Simulation summary

DFT (PBEsol) run on Cs₂HgGeCl₆ (Amm2), neutral Cs-site vacancy, 30-atom cell finished: mean outward NN displacement Δr around the defect = 0.076 Å, largest displacement of a host atom = 0.121 Å
SCAN run on (11-20) anti-CdCl2-type Cs₂O surface, 8.2 Å film finished: EA = 1.02 eV [experiment: Cs2O (R-3m): electron affinity 0.6 eV]
PBE+D3(BJ) run on wurtzite ZnO (P6₃mc), substitutional N on the O site, 1 in 18 finished: computed widest DOS gap near the Fermi level EF = 0.542 eV, computed energy gap between occupied and unoccupied states = 0.000 eV [experiment: undoped ZnO (wurtzite, P63mc): band gap 3.35 eV (300 K, direct)]
WC run on ZnGeN2 (R-3m) finished: computed widest DOS gap near the Fermi level EF = 0.754 eV, computed energy gap between occupied and unoccupied states = 0.754 eV [experiment: ZnGeN2 (Pna21): band gap 3.2 eV]